First-principles data

formula	symmetry	functional	average volume per atom [Å3/atom]
chalcopyrite cadmium silicon arsenide	-	LDA	23.2
NbP	I41md	PBE	16.0
AgNiSn2	No. 164	PET-OMAD-S (machine-learned potential)	19.3
AlBP2	P3m1	PET-OMat-S (machine-learned potential)	16.1
V3AsP2	No. 63	PET-OMat-S (machine-learned potential)	14.0
ordered In0.75Ga0.25Te	No. 97	LDA	29.2
LaYNb2O8	No. 5	MACE-MPA-0 (machine-learned potential)	13.6
HfSnSe2Te2	No. 6	PBE+D3(BJ)	28.4